Within ωB97X-D3(BJ), the product complex of the gas-phase ligand exchange Cu(acac)2 + AlI3 → Cu(acac)I + Al(acac)I2 (doublet; acac: acetylacetonate) is found to have a Al-O distance (bond that the reaction forms) of 1.79 Å and a Al-O Mayer bond order (bond that the reaction forms) of 1.70. the reactant complex of the gas-phase ligand exchange Ir(acac)(cod) + Al(CH3)3 → Ir(CH3)(cod) + Al(acac)(CH3)2 (singlet; acac: acetylacetonate, cod: 1,5-cyclooctadiene) was studied in ωB97X-D3(BJ), where its Al-O distance (bond that the reaction forms) equals 2.01 Å and its Al-O Mayer bond order (bond that the reaction forms) equals 0.39.